First-principles data

LDA run on C20H8Se2 (space group P21/c) (remark: doubtful: it includes the strain energy of another functional's geometry) finished: formation enthalpy = 0.21 eV/atom